DFT results

Q: What does HSE06+D3 give for Tl4In2Se5 (P4132)?
A: The magnetic moment is 0.00 μB/atom.

Task: estimate the r²SCAN result for NdYSc2O6 (No. 105) (remark: 4f moments left out).
Answer: magnetic moment 0.00 μB/atom

Task: estimate the r²SCAN result for Co12Pd4N3 (No. 139).
Answer: magnetic moment 1.22 μB/atom

Q: What does r²SCAN give for Nb3NiSi2 (No. 62)?
A: The magnetic moment is 0.00 μB/atom.

Task: estimate the r2SCAN+rVV10 result for MgZr2SnO6 (P63/mcm).
Answer: magnetic moment 0.00 μB/atom

Task: estimate the r2SCAN+rVV10 result for InAlSnO5 (No. 186).
Answer: magnetic moment 0.00 μB/atom

Task: estimate the r²SCAN result for Hf2NbFe (No. 156) (remark: the magnetic order is undecided).
Answer: magnetic moment 0.44 μB/atom

Q: What does r²SCAN give for Tb3FeNi2C3 (No. 66) (remark: 4f moments left out)?
A: The magnetic moment is 0.00 μB/atom.

Q: What does r2SCAN+rVV10 give for Cu3NbTe4 (No. 111)?
A: The magnetic moment is 0.00 μB/atom.

Task: estimate the r²SCAN result for Zr3Cu5 (No. 1) (remark: the magnetic order is undecided).
Answer: magnetic moment 0.06 μB/atom

Task: estimate the r2SCANh result for TiTaN3 (Ibca).
Answer: magnetic moment 0.00 μB/atom

Q: What does HSE06 give for BaCu3O4 (No. 65)?
A: The magnetic moment is 0.00 μB/atom.

Task: estimate the r2SCAN+rVV10 result for CoMn2S3 (No. 5).
Answer: magnetic moment 0.33 μB/atom

Q: What does r²SCAN give for LaAg5In2 (C2/m)?
A: The magnetic moment is 0.00 μB/atom.

Q: What does PBEsol give for BaIn (Cmcm)?
A: The magnetic moment is 0.00 μB/atom.

Q: What does r2SCAN+rVV10 give for Co5SiP2 (I-4m2)?
A: The magnetic moment is 0.00 μB/atom.

Task: estimate the r²SCAN result for SrScZrN3 (No. 129).
Answer: magnetic moment 0.00 μB/atom

Q: What does r²SCAN give for Ni4Pd13Sn3 (P4/mmm) (remark: the magnetic order is undecided)?
A: The magnetic moment is 0.00 μB/atom.

Task: estimate the r²SCAN result for Mn2Ni3Ga (No. 194).
Answer: magnetic moment 0.00 μB/atom

Task: estimate the r²SCAN result for CuMgMo2N3 (Pm).
Answer: magnetic moment 0.00 μB/atom

Q: What does r2SCAN+rVV10 give for HfCoPdSn (No. 216)?
A: The magnetic moment is 0.00 μB/atom.

Task: estimate the r2SCAN+rVV10 result for Al2Te2S (No. 76).
Answer: magnetic moment 0.00 μB/atom

Task: estimate the r2SCAN+rVV10 result for CuAl2SbO6 (P1).
Answer: magnetic moment 0.00 μB/atom

Q: What does r2SCAN+rVV10 give for SrAg2F4 (No. 166)?
A: The magnetic moment is 0.00 μB/atom.